r2SCAN gives monoclinic Sr₂Rh₂Ge [C2/c] a Bader partial charge averaged over Sr sites of 1.28 e, a Bader partial charge averaged over Rh sites of -1.15 e and a Bader partial charge averaged over Ge sites of -0.28 e.
r2SCAN gives monoclinic KCu₃S₂ [C2/m] a density of states effective mass for electrons of 0.30 m₀, a conduction band effective density of states Nc at 300 K of 4.2e+18 cm^-3, an energy of the next conduction band above the lowest one of 0.57 eV, a hole effective mass of 0.85 m₀, a DOS effective mass m*_DOS (holes) of 2.1 m₀ and a NV (300 K) of 7.6e+19 cm^-3.
HSE06 gives BaCu(CO3)2 [P-1] a largest magnitude of the magnetisation integrated over one Cu-centred atomic sphere of 0.76 Bohr magnetons.
r2SCAN gives orthorhombic Ba₂Pd₂Zn [Immm] a stiffness matrix element C44 of 11.0 GPa, a stiffness matrix element C55 of 9.2 GPa and a stiffness matrix element C66 of 22.1 GPa.
r²SCAN + spin-orbit coupling gives orthorhombic Co₂Pd₆Cu [Fmmm] a m_orb(Co) for M ∥ b of 0.091 Bohr magnetons, a m_orb(Cu) for M ∥ b of 0.003 Bohr magnetons, a Co orbital magnetic moment (spin quantization axis along c) of 0.079 Bohr magnetons and a Cu orbital magnetic moment (spin quantization axis along c) of 0.006 Bohr magnetons.
r2SCAN predicts that monoclinic Mn₂Fe [Cm] has a 3d orbital population per Mn atom (occupied states) of 5.7, a centroid of the occupied Mn 3d PDOS (EF = 0) of -2.97 eV, a 3d orbital population per Fe atom (occupied states) of 6.8 and a centroid of the occupied Fe 3d PDOS (EF = 0) of -2.44 eV.
r2SCAN gives monoclinic Sc₅HfP₆ [C2/m] an optical absorption per unit volume of a small spherical particle in water between 400 and 700 nm of 12 μm²/μm³ and an optical absorption per unit volume of a small spherical particle in water between 700 and 1350 nm of 6.2 μm²/μm³.
r2SCAN predicts that 4H-silicon carbide has a 3p orbital population per Si atom (occupied states) of 2.0, a 2p orbital population per C atom (occupied states) of 3.8 and a band center ε_2p − E_VBM of occupied C states of -3.68 eV.
r2SCAN predicts that tetragonal BaNiPtGe₂ [I4̄m2] has an atomic volume of 21.5 Å³ per atom.
r²SCAN + spin-orbit coupling predicts that tetragonal CdBe₄Te₅ [I4̄m2] has a hole-band spin splitting of 1 meV, a linear spin-splitting coefficient for holes of 0.12 eV Å and a spin splitting ΔCB of 0.00 meV.
r2SCAN predicts that Ti4Ni15Al [P4/mmm] has an E_form of -0.46 eV atom⁻¹.
r2SCAN gives trigonal SrYIrO₆ [P3̄1c] a Bader partial charge averaged over Sr sites of 1.69 e, a Bader partial charge averaged over Y sites of 2.25 e, a Bader partial charge averaged over Ir sites of 2.44 e and a Bader partial charge averaged over O sites of -1.06 e.
r2SCAN gives the 193Ir Mössbauer spectrum of orthorhombic TaFeRuIr [Pmmm] an Ir IS vs. Ir metal of 1.09 mm/s.
r2SCAN gives monoclinic Au₆ZnGa₂ [C2/m] a minimum gold–gallium bond distance d_min of 2.62 Å and a minimum gold–zinc bond distance d_min of 2.70 Å.
r2SCAN predicts that hexagonal Hf₃RuAl₃Si₂ [P6̄2m] has an atomic volume of 16.4 Å³ per atom.
r2SCAN predicts that Ti2NbNi2 [P4/mbm] has a Fermi-level DOS projected onto Ti 3d orbitals (per eV per Ti atom) of 0.76, a Fermi-level DOS projected onto Nb 4d orbitals (per eV per Nb atom) of 0.83 and a Fermi-level DOS projected onto Ni 3d orbitals (per eV per Ni atom) of 0.37.